DFT results

Compound & Space group & Theory & Remark & Static dielectric constant ε_0 & experiment \\
\hline
BaAl2Zr2O8 & P-3 & PBEsol & - & 7.6 & - \\
wurtzite CdS & P63mc & PBEsol & doubtful & 9.6 & static permittivity = 9.02 (300 K, for shear acoustic mode) \\